Cu2HgSnTe2S2 in C2
functional: r2SCAN+rVV10
rms displacement of S along the a axis at 298 K: 0.107 Å
root mean square displacement (RMSD) of S along the crystallographic b axis at 298 K: 0.112 Å
u<sub>rms</sub> of S along c at 298 K: 0.112 Å

ZnGa<sub>4</sub>As<sub>4</sub>S in R3m
functional: r2SCAN meta-GGA
u<sub>rms</sub> of S along c at 298 K: 0.086 Å
r.m.s. amplitude of thermal vibration of S transverse to the c-axis at T = 298 K: 0.093 Å

BaB<sub>2</sub>S<sub>3</sub>O<sub>13</sub> in Pnma
functional: r2SCAN meta-GGA
rms displacement of Ba along the a axis at 298 K: 0.088 Å
root mean square displacement (RMSD) of Ba along the crystallographic b axis at 298 K: 0.098 Å
u<sub>rms</sub> of Ba along c at 298 K: 0.089 Å
rms displacement of B along the a axis at 298 K: 0.090 Å
root mean square displacement (RMSD) of B along the crystallographic b axis at 298 K: 0.102 Å
u<sub>rms</sub> of B along c at 298 K: 0.082 Å

Mn<sub>3</sub>WO<sub>6</sub> (manganese tungsten oxide) in R3
functional: r2SCAN+U
u<sub>rms</sub> of Mn along c at 298 K: 0.094 Å
r.m.s. amplitude of thermal vibration of Mn transverse to the c-axis at T = 298 K: 0.080 Å
u<sub>rms</sub> of W along c at 298 K: 0.064 Å
r.m.s. amplitude of thermal vibration of W transverse to the c-axis at T = 298 K: 0.064 Å
u<sub>rms</sub> of O along c at 298 K: 0.090 Å
r.m.s. amplitude of thermal vibration of O transverse to the c-axis at T = 298 K: 0.083 Å

Li2Ga2GeS6 in Fdd2
functional: r2SCAN meta-GGA
rms displacement of Ge along the a axis at 298 K: 0.103 Å
root mean square displacement (RMSD) of Ge along the crystallographic b axis at 298 K: 0.097 Å
u<sub>rms</sub> of Ge along c at 298 K: 0.110 Å
rms displacement of S along the a axis at 298 K: 0.114 Å
root mean square displacement (RMSD) of S along the crystallographic b axis at 298 K: 0.126 Å
u<sub>rms</sub> of S along c at 298 K: 0.122 Å

KLiTiF<sub>6</sub> (potassium lithium titanium fluoride) in P312
functional: r2SCAN meta-GGA
u<sub>rms</sub> of K along c at 298 K: 0.122 Å
r.m.s. amplitude of thermal vibration of K transverse to the c-axis at T = 298 K: 0.159 Å
u<sub>rms</sub> of Li along c at 298 K: 0.182 Å
r.m.s. amplitude of thermal vibration of Li transverse to the c-axis at T = 298 K: 0.137 Å
u<sub>rms</sub> of Ti along c at 298 K: 0.131 Å
r.m.s. amplitude of thermal vibration of Ti transverse to the c-axis at T = 298 K: 0.110 Å

monoclinic Cu2HgSnSeS3 in Cm, monoclinic
functional: r2SCAN meta-GGA
rms displacement of Sn along the a axis at 298 K: 0.100 Å
root mean square displacement (RMSD) of Sn along the crystallographic b axis at 298 K: 0.102 Å
u<sub>rms</sub> of Sn along c at 298 K: 0.097 Å
rms displacement of Se along the a axis at 298 K: 0.105 Å
root mean square displacement (RMSD) of Se along the crystallographic b axis at 298 K: 0.112 Å
u<sub>rms</sub> of Se along c at 298 K: 0.111 Å

Cu2ZnSiTe2S2 in C2
functional: r2SCAN meta-GGA
rms displacement of Si along the a axis at 298 K: 0.087 Å
root mean square displacement (RMSD) of Si along the crystallographic b axis at 298 K: 0.088 Å
u<sub>rms</sub> of Si along c at 298 K: 0.088 Å
rms displacement of Te along the a axis at 298 K: 0.094 Å
root mean square displacement (RMSD) of Te along the crystallographic b axis at 298 K: 0.093 Å
u<sub>rms</sub> of Te along c at 298 K: 0.093 Å